Simulation summary

PBEsol gives a (0001) surface slab of Pd3Ni (≈9 Å thick, Pd → Pt substitution at the outermost Pd sites) an average nearest-neighbour interatomic distance of 2.652 Å, a z_max − z_min of the atomic positions of 6.628 Å and a distance from a substituted site to the nearest host atom in the film of 2.653 Å. r2SCAN predicts that a (100)-oriented tetragonal Ti4NbGa3 surface in I4/mmm, No. 139 (8.7 Å thick film) has an average nearest-neighbour interatomic distance of 2.675 Å, a separation of the film's two opposite outermost atomic planes of 7.073 Å and a minimum atomic pair distance r_min of 2.638 Å. HSE06 gives a (010)-oriented monoclinic Mg2Cd3S2Se3 surface in Cm, No. 8 (8.4 Å thick film) an average nearest-neighbour interatomic distance of 2.489 Å, a separation of the film's two opposite outermost atomic planes of 6.980 Å and a minimum atomic pair distance r_min of 2.369 Å. r2SCAN predicts that a (10-10)-oriented hexagonal Hf6Sn2Ge surface in P-62m, No. 189 (13.1 Å thick film) has an average nearest-neighbour interatomic distance of 2.813 Å, a separation of the film's two opposite outermost atomic planes of 11.28 Å and a minimum atomic pair distance r_min of 2.684 Å. PBEsol gives a (010)-oriented orthorhombic Pd3NiZn2 surface in Cmmm, No. 65 (6.3 Å thick film) an average nearest-neighbour interatomic distance of 2.548 Å, a separation of the film's two opposite outermost atomic planes of 4.435 Å and a minimum atomic pair distance r_min of 2.527 Å. PBEsol gives a (111)-oriented fcc Ni surface (8.0 Å thick film) an average nearest-neighbour interatomic distance of 2.426 Å, a separation of the film's two opposite outermost atomic planes of 5.938 Å and a minimum atomic pair distance r_min of 2.426 Å. r2SCAN gives a (10-10)-oriented hexagonal Zr3Pt2PdZn3 surface in P-62m, No. 189 (18.6 Å thick film) an average nearest-neighbour interatomic distance of 2.654 Å, a separation of the film's two opposite outermost atomic planes of 16.88 Å and a minimum atomic pair distance r_min of 2.574 Å. r2SCAN gives a (10-10)-oriented hexagonal Ti3Mo3Ge2Si surface in P-62m, No. 189 (12.0 Å thick film) an average nearest-neighbour interatomic distance of 2.530 Å, a separation of the film's two opposite outermost atomic planes of 10.27 Å and a minimum atomic pair distance r_min of 2.417 Å. PBEsol predicts that a (100) surface slab of LuAu3 (≈7 Å thick, Au → Pd substitution at the outermost Au sites) has an average nearest-neighbour interatomic distance of 2.825 Å, a z_max − z_min of the atomic positions of 4.752 Å and a distance from a substituted site to the nearest host atom in the film of 2.796 Å. PBEsol predicts that a (0001)-oriented hexagonal BaMn3As3 surface in P6_3/m, No. 176 (6.1 Å thick film) has an average nearest-neighbour interatomic distance of 2.513 Å, a separation of the film's two opposite outermost atomic planes of 4.294 Å and a minimum atomic pair distance r_min of 2.365 Å. r2SCAN gives a (100)-oriented tetragonal Ba2Au5Ga surface in I4mm, No. 107 (16.3 Å thick film) an average nearest-neighbour interatomic distance of 2.775 Å, a separation of the film's two opposite outermost atomic planes of 16.19 Å and a minimum atomic pair distance r_min of 2.515 Å. PBEsol gives the (10-11) surface of Sc4Pt2Ag in R-3m (7.9 Å film) an average nearest-neighbour interatomic distance of 2.651 Å, a separation of the film's two opposite outermost atomic planes of 6.995 Å and a minimum atomic pair distance r_min of 2.573 Å.